Calculated properties

[a mean-field microkinetic model on optB88-vdW//rev-vdW-DF2 (worse than guessing on published processes)] thermal ALD of RhAl on Al/Rh-terminated RhAl(110) from RhCp(CO)2, then AlI3, then H2, doses: 10 Pa for 2 s then 100 Pa for 10 s then 100 Pa for 10 s, with 5 s purges (remark: this model missed its lab check; the window may not be saturated; the model has no sink for the precursor's carbon, so any that stays limits growth): lowest temperature of the ALD window (scanned from 50 to 400 °C) = 175 °C
[TASK on r²SCAN geometries] GaN:Al (P6₃mc) with [Al] = 6.1×10²⁰ cm⁻³ (1.39% of Ga sites), periodic array of neutral dopants, at the undoped r2SCAN lattice, no spin-orbit coupling (remark: not checked against measurements): dopant scattering potential for electrons (rms matrix element times cell volume, between states 0.40 Å⁻¹ apart and 0.65 eV from the band edge) = 26 eV Å³
[DFT (PBEsol)] molybdenum (Im-3m), Nb randomly substituted for Mo, 25.0 per 100 lattice sites: typical distance from Nb to the nearest Nb = 2.77 Å, typical distance from Nb to the nearest Mo = 2.72 Å, typical distance from Mo to the nearest Mo = 2.69 Å
[HSE06 at r²SCAN's lattice] zinc-blende InP (F-43m), P on In's site next to S on P's site, charge +1, C3v symmetry, local vibrational mode: the highest of 6 found about its light atoms, 2-fold degenerate (remark: further local modes may be missing): harmonic wavenumber (64-site cell, one k-point) = 405 cm-1
[DFT (r2SCAN)] a-In-Zn-O (cation ratio In:Zn = 1:1), O atom (bonded to 4 Zn; 3.49 Å from the defect) at an O vacancy (charge +2; the missing O was bonded to 1 In and 2 Zn; nearest metals Zn at 2.0 Å, In at 2.1 Å, Zn at 2.4 Å, Zn at 3.4 Å and Zn at 3.4 Å) (remark: such values missed their lab check; a learned potential made the glass; includes a lasting rearrangement of the glass): quadrupole coupling C_Q of ¹⁷O = -1.79 MHz, field-gradient asymmetry η = 0.69
[DFT (r2SCAN)] metallic rhodium (Fm-3m), (111) cleavage with V replacing Rh atoms at the fracture plane, 4.0 V per nm² or 1 per 4 primitive cells of the plane, neutral cell, cut between atomic planes 2.19 Å apart, with V on the relaxed surface after cleaving (remark: r2SCAN probably overstates the clean faces' magnetism): Bader charge of V = 1.17 e, shortest V-Rh distance = 2.565 Å, height of V above the outermost host atom = -0.10 Å, magnetic moment of V = 1.34 μB
[DFT (r2SCAN)] TiAlN2 (I41/amd), one I atom captured by the Ti monovacancy, I next to 6 N and 3 Ti, one Al atom moved from its own site to a site of Ti (remark: rough, from a coarse k-mesh): relaxation volume = 14.2 Å³
[PBEsol ΔSCF on r²SCAN+rVV10 geometries] amorphous HfO2 with 6.7 OH per nm², surface Hf atom (bonded to 6 O, and to F of the adsorbate; 3.1 Å below the adsorbate-free surface's top heavy atom) beside intact adsorbed CF2, coverage 0.84 per nm² (remark: its lab check passed, but had no case like this; one small patch, and a learned potential made the glass; partly dissociated, with a bond stretched by over 18%; its calibration, in a metal, may not carry over; at best metastable, as a reacted form is lower; a bond of the surface opens; less sure for a transition metal in a compound): core-level Hf 4f7/2 binding energy (from the vacuum level of the adsorbate-free surface, calibrated to one measured line) = 20.60 eV